| crystal | symmetry | case | functional | result | experiment |
|---|---|---|---|---|---|
| HfNi₂Si₂ | I4/mmm, tetragonal | +0.8% isotropic strain within the (001) plane | PET-OMat-S (machine-learned potential) | energy relative to the unstrained cell 0.713 meV/atom; mean in-plane stress, positive in tension 1.041 GPa | - |
| NaCl-type GaN | - | +1.6% strain along [111], no Poisson relaxation | PW91 | calculated band gap 0.2 eV | unstrained GaN (P63mc): band gap = 3.39 eV (bulk) |
| Nb₂W₂S₅TeSe₂ | Pm, monoclinic | - | PBE+D3(BJ) | density of states within about 0.4 eV of the Fermi level 0.341 states/eV per atom | - |
| PdNi₂ | C2/c, monoclinic | -0.8% isotropic strain within the (010) plane | PW91 | density of states within about 0.2 eV of the Fermi level 1.609 states/eV per atom; spin polarisation near the Fermi level -78.29 %; largest spin moment on one atom 0.700 μB | - |